Computed values

Task: estimate the r2SCAN result for C28H28N2O8 [P-1].
Answer: r2SCAN gap without the coupling 3.08 eV